Computed values

Formula & System & Method & Remark & Result \\
\hline
Cu at the Σ9 symmetric tilt grain boundary with [1-10] tilt axis and (221) habit plane in fcc Ir & one solute atom per 0.89 nm² & PBEsol & only its sign in r2SCAN was checked against measurements & free-surface minus interface segregation energy per solute atom (Rice-Wang, negative = embrittling), with the solute at its as-cleaved surface site -0.26 eV \\
Si(110) bearing one H per top Si atom, following adsorption of 6.4 H per nm² & removal of one surface atom as SiH2(g), 1.25 nm² cell & r²SCAN+rVV10 & not checked against measurements; a rebuilt layer, which a real surface needn't reach; an upper bound & E$_{rem}$, lowest value among the sites found, any ligands sourced from the surface 2.83 eV \\
bare W(110) & reaction HfCl4 → HfCl3* + Cl* at a full inhibitor layer of C6H6 (bound by C6H6 → C6H5* + ½ H2; 2.7 per nm²), 1.48 nm² cell, gas at 10 Pa & transition-state theory on optB88-vdW//r²SCAN+rVV10 & not checked against measurements; from a constrained structure, not a true saddle; the top may be a constrained point on the way into the layer; with estimated vibrations & Arrhenius activation energy of the reaction from the adsorbed state at 250 °C 0.30 eV; log10 of the forward rate constant from the adsorbed state (s⁻¹) at 250 °C 10.2; log10(k$_{rev}$/s⁻¹) at 250 °C 12.4; log10 of the site-normalised forward rate (s⁻¹) at 250 °C, reverse step neglected 2.0 \\
polar orthorhombic (Pca21) HfO$_{2}$ with N on 3.12% of the anion sites and compensating vacancies on 1.56% of the O sites & (001) film at +2% biaxial strain, Hf32O61N2 cell, single domain, axis 1 the long one and 3 along the polarization as counted from fluorite & LDA & not checked against measurements & stiffness coefficient C44 87 GPa; stiffness coefficient C55 84 GPa; stiffness coefficient C66 115 GPa \\